Calculated properties

With DFT-r2SCAN, we obtain for Ag₂MgSe₄Sn in I4̄2m, #121 a lowest optical phonon at the zone centre (negative if imaginary) of 35.07 cm⁻¹, a mean lattice thermal conductivity at 300 K of 0.817 W/(m K), a lattice thermal conductivity across the c axis at 300 K of 0.894 W/(m K), a lattice thermal conductivity along the c axis at 300 K of 0.663 W/(m K) and a mean lattice thermal conductivity at 300 K with a single isotope of each element of 0.823 W/(m K).
With DFT-r2SCAN, we obtain for CdPb₂S₃ in Immm, #71 (under biaxial strain of +1.6% in the (001) plane) an energy relative to the unstrained cell of 4.270 meV/atom and a mean in-plane stress, positive in tension of 1.706 GPa.
With HISS+SOC, we obtain for HgLi₂S₂Se₂Si in Fmm2, #42 a volume of 21.9 Å³ per atom.
Calculations on ZrSi2C3 in Pmm2 with DFT-r2SCAN (remark: without LO-TO splitting) yield a highest zone-center phonon frequency of 822 cm⁻¹.
With DFT-r2SCAN, we obtain for Mn3HgTe4 in P1 (-3% uniaxial strain along [010]) a volume of 32.0 Å³ per atom.
Calculations on Cl₄Fr₂INbSe in I4mm, #107 with DFT-PBEsol yield a volume of 34.2 Å³ per atom.
With PET-OMAD-S (machine-learned potential), we obtain for CScSnZr in P6̄m2, #187 a volume of 17.7 Å³ per atom.
Calculations on Ca₆SSe₄ in C2, #5 with SCAN0 yield a calculated band gap of 1.74 eV.
With DFT-PBEsol, we obtain for CGe₃Si₂ in P3m1, #156 (under biaxial strain of +0.5% in the (101̄0) plane) a density of states within about 0.2 eV of the Fermi level of 0.095 states/eV per atom, an energy relative to the unstrained cell of 0.556 meV/atom and a mean in-plane stress, positive in tension of 0.976 GPa.
Calculations on AgCuTi₂ in P4mm, #99 with PET-MAD-S 1.6 (machine-learned potential) yield a lowest optical phonon at the zone centre (negative if imaginary) of 145.7 cm⁻¹.
Calculations on AlNbO₄ in P2/c, #13 (under biaxial strain of -1% in the (100) plane) with GW (G₀W₀@PBEsol) yield a calculated smallest direct gap of 5.132 eV.
Calculations on Nb7Au in P4/mmm (at 16 GPa) with DFT-HSE06 (remark: without LO-TO splitting) yield a highest zone-center phonon frequency of 276 cm⁻¹.
Calculations on Al₂SSe₂ in Imm2, #44 with PET-OMAD-S+D3(BJ) (machine-learned potential) yield a lowest optical phonon at the zone centre (negative if imaginary) of 78.37 cm⁻¹, a mean lattice thermal conductivity at 300 K of 7.953 W/(m K) and a mean lattice thermal conductivity at 300 K with a single isotope of each element of 8.229 W/(m K).
Calculations on C₆NbTa₄V in P3̄m1, #164 with DFT-HSE06 yield a volume of 10.7 Å³ per atom.
Calculations on Au₂Sc₃Sn₃ in P6̄2m, #189 (in the Sc₃Ir₂Sn₃ lattice) with DFT-PBEsol yield a calculated band gap of 0.00 eV.
Calculations on Be₂SeTe₃Zn₂ in C2, #5 with PBEsol+D3 (remark: doubtful: it includes the strain energy of another functional's geometry) yield an energy of mixing from BeZnTe2 and BeZnSe2 in the I-42d structure of 14.64 meV/atom.
With PET-OMAD-S (machine-learned potential), we obtain for NbNi₂Ta in P4/mmm, #123 a bulk modulus of 199 GPa.
With SevenNet-0 (machine-learned potential), we obtain for K2TlCl3 in Immm a lowest optical phonon at the zone centre (negative if imaginary) of 30.39 cm⁻¹.
With PET-OMat-S (machine-learned potential), we obtain for Pd₃W in I4/mmm, #139 (in the NbPd₃ lattice) a lowest optical phonon at the zone centre (negative if imaginary) of 92.05 cm⁻¹.
With PET-OMAD-S (machine-learned potential), we obtain for Ba₂La₂S₃Te in Cm, #8 a formation energy of -1.90 eV per atom.
Calculations on bcc SeF6 in Im-3m with HSE06+BSE yield a binding energy of the lowest direct exciton of 4.595 eV and an energy of the lowest bright exciton of 3.880 eV.
With DFT-r2SCAN, we obtain for Au₃BiInSn in R3, #146 ([112̄0]–[11̄00] shear strain: +1.8%) a density of states within about 0.2 eV of the Fermi level of 0.397 states/eV per atom, an energy relative to the unstrained cell of 0.167 meV/atom and a shear stress of 0.123 GPa.
With DFT-r2SCAN, we obtain for Al₄Pt₂Ru in R3̄m, #166 (uniaxially strained by -2% along [0001]) a lowest optical phonon at the zone centre (negative if imaginary) of 95.08 cm⁻¹.
Calculations on MoSiV in Ima2, #46 with TPSS yield a density of states within about 0.2 eV of the Fermi level of 0.921 states/eV per atom.